{"formula": "MoSe2", "case": "sheet, two layers, parallel, Se over Se", "xc": "HSE06@PBE", "IP [eV]": 5.44}
{"formula": "hexagonal TaWSe2S2", "sg": "P-6m2", "case": "2 + 2 superlattice", "xc": "GGA-PBE", "remark": "doubtful", "DOS within ~0.4 eV of EF [states/eV per atom]": 0.380}
{"formula": "orthorhombic InAlGaN3", "sg": "Pmm2", "case": "1 + 1 superlattice", "xc": "GGA-PBE", "mean Al–neighbor distance (4 nearest neighbors) [Å]": 1.920}
{"formula": "MnP-type palladium monogermanide", "xc": "optB88-vdW", "DOS within ~0.4 eV of EF [states/eV per atom]": 0.292}
{"formula": "tetragonal Fe2Rh2N", "sg": "P4/mmm", "xc": "SevenNet-0 (machine-learned potential)", "heat of formation [eV atom⁻¹]": -0.04}
{"formula": "trigonal EuCd2SbAs", "sg": "P3m1", "case": "1 + 1 superlattice", "xc": "LDA", "magnetic moment per atom [Bohr magnetons per atom]": 1.39}
{"formula": "Ni2GeSi", "sg": "P21/m", "xc": "GGA-PBE", "a-axis length [Å]": 5.296, "b [Å]": 3.401, "lattice parameter c [Å]": 5.770, "D_calc [g/cm3]": 6.970, "mean NN distance [Å]": 2.317, "interaxial angle β in the conventional cell [degrees]": 90.08}
{"formula": "tetragonal CoNiSi2Ge2", "sg": "P4/mmm", "case": "2 + 2 superlattice", "xc": "PET-OMat-S (machine-learned potential)", "polycrystalline shear modulus in the Voigt-Reuss-Hill approximation [GPa]": 41.33, "Young's modulus E in the Hill approximation [GPa]": 112.5, "elastic tensor component C11 [GPa]": 194.3, "elastic tensor component C12 [GPa]": 102.8, "elastic tensor component C13 [GPa]": 108.3, "elastic tensor component C33 [GPa]": 184.8}
{"formula": "PbTl2GeTe2", "case": "two-dimensional crystal, two layers, turned 180°, Te over Tl", "xc": "PBE+D3(BJ)", "a-axis length [Å]": 4.463, "mean NN distance [Å]": 2.814, "thickness t measured between outermost atomic centres [Å]": 21.43, "distance between the centres of the two layers [Å]": 12.13}
{"formula": "gallium monosulfide (GaS)", "case": "two-dimensional crystal, two layers, parallel, S over Ga", "xc": "SCAN", "calculated smallest direct gap [eV]": 2.731}
{"formula": "orthorhombic ordered RhSi0.5Ge0.5", "sg": "Pmc21", "case": "3 + 3 superlattice", "xc": "RPBE", "DOS within ~0.4 eV of EF [states/eV per atom]": 0.373}
{"formula": "Zn2Cd2S2TeSe", "sg": "Fmm2", "case": "1 + 1 superlattice", "xc": "GGA-PBEsol", "D_calc [g/cm3]": 5.245, "mean NN distance [Å]": 2.453, "a-axis length [Å]": 8.132, "b [Å]": 8.294, "lattice parameter c [Å]": 11.76, "mean Cd–neighbor distance (4 nearest neighbors) [Å]": 2.613}
{"formula": "rhombohedral Lu2PBi", "sg": "R-3m", "xc": "GGA-PBE", "DOS within ~0.4 eV of EF [states/eV per atom]": 0.320}
{"formula": "InBAl2Sb2AsP", "sg": "Pmm2", "case": "1 + 1 superlattice", "xc": "LAK", "calculated energy gap [eV]": 0.26}
{"formula": "Ba2AgAuBi2", "sg": "P-3m1", "case": "2 + 2 superlattice", "xc": "RPBE", "heat of formation [eV atom⁻¹]": -0.77}
{"formula": "monoclinic La2MnCoSiGe", "sg": "Pm", "case": "2 + 2 superlattice", "xc": "GGA-PBEsol", "magnetic moment per atom [Bohr magnetons per atom]": 0.16}